Calculated properties

DFT (r2SCAN) gives the (105) surface of Ba2Ag2NiO2Se2 (space group I4/mmm) (ending in half a plane of O over Ag) a calculated surface electronic gap of 0.26 eV.
r²SCAN with HSE06 band edges gives V_Se in monoclinic BiRuSe (space group #14) a luminescence band width at 300 K for capture of a hole by the defect with charge -2 of 0.18 eV.
DFT (r2SCAN) gives the (2 0 -1) face of monoclinic molybdenum diarsenide (MoAs2) (space group #12) (outermost layer As, subsurface As and Mo) a mean of the two principal surface stresses (tension positive) of 2.4 N/m.
DFT (r2SCAN) gives the (10-11) surface of ZrFe6Ge6 (space group P6/mmm) (ending in 2 Ge over 3 Fe) a mean of the two principal surface stresses (tension positive) of 2.1 N/m.
DFT (r2SCAN) predicts that the (0001) face of trigonal NiIrF6 (space group #163) (outermost layer Ni, subsurface 3 F and, on the other side, outermost layer 3 F, subsurface Ir) has a mean surface excess energy per unit area of 0.80 J m-2 and a mean surface stress (f_xx + f_yy)/2 (tension positive) of -2.4 N/m.
r²SCAN with HSE06 band edges predicts that Si_V in monoclinic lanthanum orthovanadate (LaVO4) (space group #14) (remark: further charges may be stable) has a photoluminescence linewidth at 300 K for recombination of a conduction-band electron with the defect in charge state 0 of 0.67 eV.
DFT (r2SCAN) predicts that the (0 0 1) face of orthorhombic AlSiP3 (space group #62) (outermost layer 2 P, subsurface P) has a mean of the two principal surface stresses (tension positive) of 1.0 N/m.
r²SCAN+rVV10 gives rhombohedral Ba2CuAu (space group #160) a layer strain upon isolation from the bulk of -0.3 %, a repeat distance per layer in the bulk of 8.20 angstrom and a min. interlayer contact length of 4.87 angstrom.
DFT (r2SCAN) gives the (001) surface of FeCo3Al2 (space group P4/mmm) (ending in Co over Fe) an electron work function of 4.14 eV.
DFT (r2SCAN) predicts that the (1 1 1) face of cubic tricalcium dinitride (Ca3N2) (space group #206) (outermost layer 3 Ca, subsurface 3 Ca and 3 Ca, from the bulk band edges) has an E_vac − E_CBM of 0.94 eV.
r²SCAN+rVV10 with HSE06 band edges predicts that Li_Cd in rhombohedral ordered Hg0.25Cd0.75Cl2 (space group #166) (remark: further charges may be stable) has a zero-phonon transition energy for electron capture by the q = 0 defect of 2.56 eV, a relaxation energy E_rel (electron capture, initial charge 0) of 1.62 eV, an average phonon energy for electron capture in charge state 0 of 26 meV, a S (Huang–Rhys, lower bound) for e⁻ capture at q = 0 of 62.8, a classical NMP barrier (e⁻ capture, initial charge state 0) of 0.14 eV and an emission peak energy for radiative electron capture in charge state 0 of 0.94 eV.
r²SCAN with HSE06 band edges predicts that Pt_Sn in rutile tin(IV) oxide has a zero-phonon transition energy for electron capture by the q = +1 defect of 1.62 eV, a relaxation energy E_rel (electron capture, initial charge +1) of 0.58 eV, an average phonon energy for electron capture in charge state +1 of 80 meV, a S (Huang–Rhys, lower bound) for e⁻ capture at q = +1 of 7.3, a classical NMP barrier (e⁻ capture, initial charge state +1) of 0.47 eV and an emission peak energy for radiative electron capture in charge state +1 of 1.04 eV.